silicon [Fd-3m], Be_i at the undissociated 60° dislocation core, Burgers vector 1/2⟨110⟩, line along ⟨110⟩, glide plane (111), core structure: glide set, with a 5/7 ring and its core atoms paired along the line, one defect per 15.4 Å of line
functional: r2SCAN
nearest-neighbor distance of Be at the dislocation core, charge state 0: 2.17 Å
Loewdin partial charge of the beryllium atom at the dislocation core, for overall defect charge 0: 1.35 e
distance of the lowest-energy site from the dislocation core centre, charge state 0: 0.6 Å
excess Voronoi volume of its most stable site in the clean dislocation core, for charge state 0: 0.4 %